r2SCAN run on Si: silicon with 1 Ge and 1 Sb added, and 3 Si removed, in charge state −1, structure e4d7e5 finished: energy relative to the starting structure = -0.90 eV